Calculated properties

PBEsol on r2SCAN+rVV10 geometries gives an orthorhombic (Pca2_1) ZrO2(001) ferroelectric capacitor with W(110) electrodes at zero bias (8 cation planes thick, bcc W strained to fit the film, abrupt single-domain model, polarization counted from cubic fluorite, with 1/2 O removed for each outermost cation at its top interface, at the top electrode) (remark: the same calculation in r2SCAN+rVV10 missed its lab check; includes any change in the interface's bonding) a change in electron barrier height on polarisation reversal (pointing away from the electrode minus towards it) of 0.03 eV.
PBEsol on r2SCAN+rVV10 geometries predicts that an orthorhombic (Pca2_1) Hf0.5Zr0.5O2(001) ferroelectric capacitor with W(110) electrodes at zero bias (8 cation planes thick, ordered alloy, bcc W strained to fit the film, abrupt single-domain model, polarization counted from cubic fluorite, with Nb in place of the metal of the electrode's first plane at its top interface, at the top electrode) (remark: the same calculation in r2SCAN+rVV10 missed its lab check; includes any change in the interface's bonding) has a change in electron barrier height on polarisation reversal (pointing away from the electrode minus towards it) of -0.06 eV.